First-principles data

| Crystal | Symmetry | Case | Method | Remark | Result |
|---|---|---|---|---|---|
| D019 MoIr3 | - | at the r2SCAN equilibrium geometry | r2SCAN with spin–orbit coupling + Boltzmann transport with a constant mean free path | not checked against measurements | [ρ(B) − ρ(0)]/ρ(0) (orbital, B ⊥ J, mean of three axes, Bλ = 100 T nm) 1.5 %; [ρ(B) − ρ(0)]/ρ(0) (orbital, B ⊥ J, mean of three axes, Bλ = 1000 T nm) 40 %; longitudinal Lorentz-force magnetoresistance Δρ/ρ_0 (three-axis mean, B × mean free path = 100 T nm) 0.19 %; longitudinal Lorentz-force magnetoresistance Δρ/ρ_0 (three-axis mean, B × mean free path = 1000 T nm) 4.6 % |
| the gas-phase reaction SiH3OCH3 → SiHOCH3 + H2 | - | - | PBE0-D3(BJ) | not checked against measurements | ΔH_rxn at 298 K 187.8 kJ/mol; molar reaction entropy at 298 K, 1 bar 113 J/(mol K) |
| monoclinic hafnia | - | vacancy–Ti complex (V(O)–Ti(Hf)), charge -2, spin 1, on the O site with 4 Hf at a mean 2.20 Å, about C1 symmetry, nucleus: Hf with 7 O at 2.04 to 2.27 Å, 3.37 Å from the atom with the most spin | r2SCAN on HSE06 geometries | - | N↑ − N↓ in the atom's Voronoi cell 0.018 electrons |
| amorphous Al3O3N | - | one H2 molecule, at one cell's bottleneck, in a ring of 5 Al, 1 N and 4 O atoms, centred 1.59 Å from the nearest atom of the undisturbed glass, closest contact H to O 1.40 Å | PBE0-D3(BJ) on r2SCAN+rVV10 geometries | not checked against measurements; a learned potential made the glass; for the intact gas, which may also react with the glass | permeation barrier (highest point on the lowest-barrier path through the glass, relative to the free gas) 1.81 eV; diffusion barrier (highest point on the lowest-barrier path through the glass, relative to the lowest-energy site) 1.83 eV |
| amorphous In-Ga oxide (In:Ga = 1:5) | - | O atom (bonded to 1 In and 2 Ga; 2.53 Å from the defect) at an O vacancy holding one H (charge +1; as H on metal; the missing O was bonded to 3 Ga; nearest metals Ga at 1.8 Å, Ga at 2.2 Å, Ga at 2.3 Å, Ga at 2.8 Å and Ga at 3.4 Å) | LAK on r2SCAN geometries | such values missed their lab check; a learned potential made the glass | ¹⁷O quadrupolar coupling constant C_Q 4.24 MHz |
| gas-phase dissociative ionization e⁻ + TiCl(OMe) → TiCl + OCH3⁺ (rearranged) + 2 e⁻ | - | - | ωB97M-V//ωB97X-D3(BJ) | not checked against measurements | thermodynamic energy threshold E_thr at 0 K 11.92 eV |
| decomposition step of surface-bound cyclic C(CHCH)CCHCHCH to cyclic C(CCH)CCHCHCH plus adsorbed H on Ir(211) | - | - | RPBE//rev-vdW-DF2 | - | activation energy (E_a) relative to the adsorbed reactant state 0.71 eV |
| Al on Ti's site in a stack of monoclinic HfO2(001) between TiN(111) electrodes | - | in the electrode's outer plane at interface 1, at a site bonded to 1 Hf + 3 N + 1 O, 6.3×10¹³ per cm² | DFT-PBEsol | one site in one model; not checked against measurements | E^f with the electron chemical potential at the electrode Fermi level, referred to elemental fcc Al and hcp Ti 1.43 eV |
| H_i in a-In-Ga-Zn-O (In:Ga:Zn = 1:3:2) | - | charge +1, hydroxyl O bonded to In at 2.09 and 2.16 Å, next O at 1.76 Å from H | DFT-r2SCAN | a learned potential made the glass; this method's wavenumbers just missed their lab check | O-H stretching vibration wavenumber without anharmonic correction 3292 cm⁻¹; O–H bond length 0.986 Å; net atomic charge of H from Bader analysis 0.60 e |
| aqueous cleavage of the Hf-O bond of Hf(OH)3-OSi(OH)3 (a cluster model of a silicate of Hf) by acid hydrolysis with H3O⁺ | - | 3 extra explicit H2O, [etchant] = 1 M, hydrolysis pathway | ωB97M-V/SMD//B3LYP-D4 | this method missed its lab check; the metal has fewer neighbors than in many solids, so may react far more easily than its film; the metal may hold too few waters; ωB97M-V's barriers on metals are below measured ones; forms with a further bridge, which can be much lower, were left out | Δ‡G at 25 °C (greatest increase from the reactants or any preceding local minimum) 66.5 kJ/mol; per-bond log10 TST rate (rate in s⁻¹) for 1 M etchant at T = 25 °C 1.2 |
| reaction of GeH4 with Si2H6 to form GeH3SiH3 and SiH4 in the gas phase | - | - | ωB97X-D3(BJ) | - | distance between the newly bonded Ge and Si atoms in the first product 2.36 Å; Mayer's bond order for the new germanium-silicon bond in the first-listed product 0.96; Hirshfeld charge of Ge in the first product 0.17 e; d(Si–H) of the new bond in the second product 1.48 Å; BO_Mayer(Si–H) of the new bond in product 2 0.96; Hirshfeld charge on Si in the second product 0.29 e |
| AlN with dual cation substitution by Ca (8.33%) and Si (8.33%) in the layered-hexagonal (h-BN-type) phase, layers held planar | - | in-plane cell vectors of the wurtzite phase's (0001) plane scaled by +2% biaxial strain, one special quasi-random Al40Ca4Si4N48 cell | r2SCAN+rVV10 | - | mean Bader net atomic charge on aluminum 2.52 e; mean Bader net atomic charge on calcium 1.35 e; mean Bader net atomic charge on silicon 3.16 e; mean Bader net atomic charge on nitrogen -2.48 e |
| Si-Ge bond breaking by H2O, with assistance from NH3, in the water-solvated SiH2(GeH3)-GeH3 cluster model of SiGe | - | 1 M etchant, 3 more waters treated explicitly, associative channel, distinct from the lowest-lying path found | PBE0-D3(BJ)/SMD//B3LYP-D4 | this method missed its lab check; rough, as a constrained structure stands in for a saddle; ωB97M-V's barriers for Ge and SiGe are far above those from measured etch rates | Δ‡G at 25 °C (greatest increase from the reactants or any preceding local minimum) 77.7 kJ/mol |
| W(110) with 3.5 Cl/nm² on the terrace | - | etch step *WO2 + *Cl → WO2Cl(g) (the W is an adatom, and takes Cl from the terrace), periodic surface cell, 1.13 nm² in area | r2SCAN+rVV10 | not checked against measurements; a higher saddle may lie on the way | activation energy E_a 0.96 eV; backward barrier from the adsorbed product state 0.47 eV |
| amorphous indium gallium zinc oxide with an atomic ratio of In:Ga:Zn = 10:1:1 | - | Ga atom (bonded to 4 O; 2.92 Å from the defect) at interstitial H (charge -1; as H on metal; nearest metals In at 1.8 Å, In at 2.1 Å, Ga at 2.9 Å, In at 3.6 Å and In at 3.7 Å) | DFT-r2SCAN | not checked against measurements; a learned potential made the glass; usually not the lowest form at this charge; without the cell's charged background, about 0.2 eV higher per unit of positive charge; with the core hole its sign may differ | Ga 1s binding energy shift in the initial-state approximation, relative to the Ga mean in the pristine film -0.24 eV; Ga 1s binding energy shift in the initial-state approximation, relative to the same atom without the defect -0.12 eV |
| a Si dangling bond (backed by three Si) near the interface of HfO2/SiO2 on Si(001) | - | 0.6 Å into the Si from interface 4, the lower (001) face of Si against SiO2, total charge 0, reaction: Si• + H2O → Si-OH + H | DFT-r2SCAN | one path at one site in one model; the released atom ends up bonded, not free; not checked against measurements | E_IS relative to neutral DB + H2O(g) -0.07 eV; saddle-point energy relative to the neutral dangling bond and H2O at infinite separation 1.06 eV; relative energy of the final state (zero: separated neutral dangling bond and H2O gas molecule) 0.18 eV |
| TiN | Fm-3m | in shear on (001) along [110], other stresses relaxed | DFT-r2SCAN | - | stored elastic energy under 1.4% shear deformation 1.1 meV atom⁻¹; stored elastic energy under 3.5% shear deformation 6.6 meV atom⁻¹; stored elastic energy under 7% shear deformation 26.2 meV atom⁻¹; stored elastic energy under 10.5% shear deformation 58.4 meV atom⁻¹; stored elastic energy under 14% shear deformation 103.1 meV atom⁻¹; stored elastic energy under 17.5% shear deformation 159.4 meV atom⁻¹ |
| alpha-cristobalite SiO2 (101) surface carrying 4.9 × 10¹⁴ single silanols/cm² | - | band of the twist of CH2 bonded to C and N (mixed with the wag of CH2 bonded to C and N; the higher in wavenumber of 2 such; 2 modes per cell) at the reacting site after the step O-H* + Hf(NEtMe)4 → O-Hf(NEtMe)3* + HNEtMe, computational cell 1.6 nm² in area | rev-vdW-DF2 | not checked against measurements; the product may have lower forms | infrared intensity per cell for polarization perpendicular to the surface 8.8 km/mol |
| gas-phase OH⁺ formation via e⁻ + GaH(OH) → GaH + OH⁺ + 2e⁻ | - | - | r2SCAN-D4//ωB97X-D3(BJ) | not checked against measurements | thermodynamic energy threshold E_thr at 0 K 16.09 eV |
| the reaction MoO(CH3)Cl3* → MoOCl3* + CH3* on Mo(111) | - | - | r2SCAN+rVV10//rev-vdW-DF2 | the same calculation in rev-vdW-DF2 missed its lab check; only an estimate, as no saddle converged; a reactant or product has no intact minimum; further bonds break past the saddle | activation energy (E_a) relative to the adsorbed reactant state 1.12 eV |
| loss of a C atom from CCHCC* to the Ru(0001) surface, leaving CHCC* + C* | - | - | r2SCAN+rVV10//rev-vdW-DF2 | not checked against measurements | reaction energy E_rxn, non-interacting separate adsorbates -0.23 eV |
| gaseous Ru(acac)⁻ | - | quintet, anion of: (acetylacetonato)ruthenium | ωB97M-V//ωB97X-D3(BJ) | the triplet is spin-contaminated, so the true gap may differ much | triplet–quintet electronic energy gap, E(triplet) − E(quintet) 0.20 eV |
| tetragonal ZrO2:Ti (P42/nmc, Ti at 6.25% of cations) | - | in-plane cell vectors of the polar phase's (001) plane scaled by -3% biaxial strain, own orientation of lowest energy, one special quasi-random Zr30Ti2O64 cell | DFT-PBEsol | not checked against measurements | calculated band gap E_g (counting any defect levels) 3.44 eV |
| GaAs | F-43m | coherent twin boundary on (111), a rotation twin, under 3% tensile strain along the plane's normal, counting the work against that constant stress, repeated every 34 Å | TASK on r2SCAN geometries | not checked against measurements; a shift away from the gap comes only from the repetition | calculated bandgap narrowing 0.003 eV; ΔE_v relative to the perfect crystal 0.009 eV; CBM shift relative to the perfect crystal 0.006 eV |